First-principles data

According to DFT (PBEsol), hexagonal CGaW2 (P6_3/mmc) (pressurized to 3 GPa) has a lowest optical phonon at the zone centre (negative if imaginary) of 61.29 cm⁻¹.
At the HSE06 hybrid DFT level, monoclinic B2F10Li3Na (C2/m) ((001) in-plane biaxial strain of +1%) shows a lattice constant a of 13.03 Å, a lattice constant b of 5.406 Å, a density of 2.367 g/cm³, a mean distance to the nearest neighbour of 1.621 Å, a shortest distance from F to its first shell of neighbours of 1.393 Å and a longest distance from F to its first shell of neighbours of 1.993 Å.
At the DFT-LDA level, tetragonal Al2Ni3Si (P4/mmm) shows a theoretical band gap of 0.00 eV.
At the DFT-LDA level, Mg3HgS3Te (Pmm2) shows a volume of 25.0 Å³ per atom.
At the RPA@r2SCAN level, tetragonal MgN4Sc2Si (I-42m) shows an energy of formation of -1.40 eV per atom.
At the DFT (PBEsol) level, SrNiCu2 (R-3m) shows a density of states within about 0.2 eV of the Fermi level of 0.491 states/eV per atom, a mean Fermi velocity of 4.961 10⁵ m/s, a shear modulus (Hill average) of 31.54 GPa, a Young's modulus (Hill average) of 82.21 GPa, an elastic constant C11 of 172.3 GPa and an elastic constant C12 of 60.93 GPa.
At the r2SCAN meta-GGA level, orthorhombic Ba4Cl5P (Immm) (remark: without LO-TO splitting) shows a top optical phonon of 224 cm⁻¹.
At the HSE06 hybrid DFT level, tetragonal HfTi3Zn4 (I4/mmm) shows a volume of 16.2 Å³ per atom.
According to r2SCAN meta-GGA, trigonal Al5BN6 (P31m) ([0001] axis strained uniaxially by +3%) (remark: without LO-TO splitting) has a top optical phonon of 806 cm⁻¹.
According to PET-OMat-S (machine-learned potential), hexagonal GeIrTi (P-6m2) has a bulk modulus of 183 GPa.
At the HISS level, PbNbP2O8 (C2/m) (on the lattice of BaNbP2O8) (remark: doubtful: a missing or small moment may come from starting with too little spin, or none) shows a theoretical band gap of 0.00 eV.
At the r2SCAN meta-GGA level, tetragonal GeN4SiZn2 (I-4) ((001) in-plane biaxial strain of -2%) shows a volume of 10.6 Å³ per atom.